{"compound": "Cu(100), with half a layer of Cl in fourfold hollows (c(2×2))", "system": "reaction BuSH → SBu* + H* (by S-H scission, on the surface's metal atoms; BuSH = butanethiol), 1.01 nm² supercell, gas pressure 10 Pa", "method": "transition-state theory on optB88-vdW//r2SCAN+rVV10", "remark": "r2SCAN+rVV10 missed its lab check on sticking probabilities; assumes that the H is carried off; other bonds change too; with estimated vibrations", "log10 of the net rate per site in s⁻¹, ignoring competing reactions (150 °C)": -14.1, "log10 of the net rate per site in s⁻¹, ignoring competing reactions (250 °C)": -11.6, "log10 of the net rate per site in s⁻¹, ignoring competing reactions (350 °C)": -10.0, "log10 of the net rate per site in s⁻¹, ignoring competing reactions (450 °C)": -8.7}
{"compound": "the reaction CH2CH* → CH2* + CH* on Al-terminated θ-CuAl2(001)", "method": "RPBE//rev-vdW-DF2", "remark": "not checked against measurements", "reaction energy (each species adsorbed separately) [eV]": -0.37}
{"compound": "gaseous MoHF⁻", "system": "sextet, anion of: fluorohydridomolybdenum", "method": "ωB97X-D3(BJ)", "zero-point energy [eV]": 0.146}
{"compound": "initially bare amorphous Al2O3, after adsorbing 0.9 HCl per nm²", "system": "1.11 nm² cell", "method": "rev-vdW-DF2//r2SCAN+rVV10", "remark": "a rebuilt layer, which a real surface needn't reach; one patch of a glass that a learned potential made", "shift of the vacuum level from the unmodified surface (against the potential deep in the slab) [eV]": 0.27}